Calculated properties

We ran r²SCAN on Ge substituting for Si (site 1 of 2) in MoSi7C8 (I-4m2) (1 in 14) and found that its cell parameter a is 6.279 Å, its c-axis length is 8.874 Å, its average distance from the dopant site to its 4 nearest neighbors is 1.973 Å and its relative change in mean atomic volume is 0.901 %.
When Ga4NP2As (Pmm2) is calculated with r²SCAN, the cell parameter a is 3.741 Å, the unit cell dimension b is 3.741 Å and the c-axis length is 10.44 Å.
We ran r²SCAN on $\mathrm{Cu_{Fe}}$ (next to 4 Co, 4 Fe, 2 Ni and 2 Pt) in intermetallic Fe$_{4}$CoPtNi$_{2}$ (Pmm2) (1/16 substitution) (remark: doubtful: the cells may differ in a second way, such as a distortion that only some of them made, so their differences needn't come from the stated change) and found that its cell parameter a is 3.432 Å, its unit cell dimension b is 3.790 Å, its c-axis length is 7.406 Å, its average distance from the dopant site to its 12 nearest neighbors is 2.575 Å and its relative change in mean atomic volume is 0.271 %.
When ordered Ta$_{0.5}$Nb$_{0.5}$Ge$_{2}$ (C2/m) is calculated with r²SCAN, the cell parameter a is 9.134 Å, the unit cell dimension b is 3.379 Å and the c-axis length is 6.771 Å.
When ordered Mg$_{0.4}$Cd$_{0.2}$Zn$_{0.4}$Se (Imm2) is calculated with r²SCAN, the cell parameter a is 4.136 Å, the unit cell dimension b is 20.68 Å and the c-axis length is 5.912 Å.
We ran r²SCAN on Ta2MoCo8Ni (P3m1) and found that its cell parameter a is 4.677 Å and its c-axis length is 7.786 Å.
We ran r²SCAN on Sn substituting for Ga (next to 1 Ga and 3 Te) in a sheet of Ga2TeS (1 in 18) and found that its cell parameter a is 3.880 Å, its thickness between the outermost atoms is 4.897 Å, its average distance from the dopant site to its 4 nearest neighbors is 2.786 Å and its relative variation of the area per atom is 1.341 %.
When Zn substituting for Al in B2 NiAl (Pm-3m) (25% Zn) is calculated with r²SCAN, the cell parameter a is 2.860 Å, the average distance from the dopant site to its 8 nearest neighbors is 2.477 Å and the relative change in mean atomic volume is -0.065 %.